DFT results

| compound | space group | system | functional | remark | result |
|---|---|---|---|---|---|
| Cd8SSe7 | P3m1 | - | HSE06 hybrid DFT | - | calculated width of the largest electronic gap close to EF 1.566 eV; calculated E_LUMO − E_HOMO 1.566 eV |
| Al2Ga3In3Sb8 | Cm | point defect Pb_Ga (site 1 of 3), site fraction 1/9 | optB86b-vdW | doubtful: it includes the strain energy of another functional's geometry | substitution energy 0.81 eV |
| ZrHf3O | P1 | point defect N_O (next to 5 Hf and 1 Zr), site fraction 1/6 | GAM | - | DOS near EF (about ±0.4 eV) 0.610 states/eV per atom |
| MoW4S6Te4 | - | point defect Br_S (site 2 of 6) in a sheet, site fraction 1/18 | PET-OMat-S (machine-learned potential) | - | substitution energy 1.01 eV |
| GaHfSc2 | - | film with its surfaces parallel to the (110) planes, thickness ≈ 9 Å, indices referred to the ordered cell, In substituted for the outermost Ga | vdW-DF3-opt2 | - | DOS near EF (about ±0.2 eV) 1.371 states/eV per atom |
| CdZn3Mn3Sc2 | Cm | - | SevenNet-0 (machine-learned potential) | - | highest phonon frequency at q = 0 for the cell used in the calculation 220.9 cm⁻¹ |
| Sc2V3O8 | C2/m | (100) surface, 14.9 Å film | r2SCAN+rVV10 | doubtful: it includes the strain energy of another functional's geometry | surface energy per unit area 1.89 J/m2 |
| UBC (uranium borocarbide) | Cmcm | - | HSE06 hybrid DFT | doubtful: it includes the strain energy of another functional's geometry | formation enthalpy -0.57 eV atom⁻¹ |
| Mg4STe3 | Pmn2_1 | point defect O_S, site fraction 1/4 | HSE06 hybrid DFT | - | calculated width of the largest electronic gap close to EF 2.677 eV; calculated E_LUMO − E_HOMO 2.677 eV |
| ScCaSb | I4/mmm | point defect V_Sc[0], 30 atoms/cell | r2SCAN meta-GGA | - | DOS near EF (about ±0.4 eV) 0.798 states/eV per atom |
| BaO4 (100) | C2/c | 4.9-Å-thick slab | r2SCAN+rVV10 | - | E_vac − E_CBM 4.41 eV |
| RuZr2Ge2 (100) | P4/mbm | 12.9-Å-thick slab | r2SCAN meta-GGA | - | surface energy per unit area 2.01 J/m2 |
| C15 Ni2Np | - | - | mBEEF | - | DOS near EF (about ±0.4 eV) 1.853 states/eV per atom; spin polarization around the Fermi energy 70.43 %; maximum spin magnetic moment on a single atom 3.714 μ_B |
| In12SeS3 | R-3m | - | DFT (PBEsol) | - | formation enthalpy -0.21 eV atom⁻¹ |
| IrMnTiGe (110) | F-43m | 4.2-Å-thick slab | PET-OMat-S (machine-learned potential) | - | surface energy per unit area 1.68 J/m2 |
| Ti2W5C3N4 | P3m1 | O substituting for N (site 3 of 4), 8.33% O | DFT (PBEsol) | - | DOS near EF (about ±0.4 eV) 0.373 states/eV per atom |